Simulation summary

| Formula | Symmetry | System | Theory | Remark | Result |
|---|---|---|---|---|---|
| ZrTiO4 | Cmmm | -0.5% biaxial strain in the (001) plane | LDA | - | hole eff. mass (directional harmonic avg.) 1.814 m₀ |
| tetragonal Ni2SO | P4/mmm | - | PBEsol | doubtful | density 6.399 g/cm³; nearest-neighbor distance averaged over all atoms 2.186 Å; a-axis lattice constant 3.133 Å; lattice parameter c 4.373 Å; average nearest-neighbor distance at the 6-coordinate Ni site 2.206 Å |